Compound	System	Functional	Remark	log10 of the rate constant of the forward reaction in s⁻¹ at 200 °C	log10 of the rate constant of the forward reaction in s⁻¹ at 300 °C	log10 of the rate constant of the forward reaction in s⁻¹ at 400 °C
the reaction Rh(MeCp)(chd)* → Rh(MeCp)* + chd* on Rh(111) precovered with 7.6 O per nm²	1.57 nm² cell, chd: 1,3-cyclohexadiene	harmonic transition-state theory on r2SCAN+rVV10//rev-vdW-DF2	the same calculation in rev-vdW-DF2 missed its lab check on clean surfaces' barriers; includes a transfer of charge that depends on the cell, and is probably overstated; the layer has a lower arrangement that the search missed; the search may have missed a lower arrangement of the layer; DFT didn't follow the whole path; the slab's lower magnetic state isn't used; may be too fast, as any rise to the separated fragments isn't counted	4.4	5.6	6.5
conversion of surface-bound HCHO to surface-bound CH2 and one O adatom on Mo(110) with acac preadsorbed at an areal density of 2.3 nm⁻²	1.75 nm² cell, acac: acetylacetonate	harmonic transition-state theory on rev-vdW-DF2	this method missed its lab check on clean surfaces' barriers; the layer has a lower arrangement that the search missed	8.0	8.9	9.6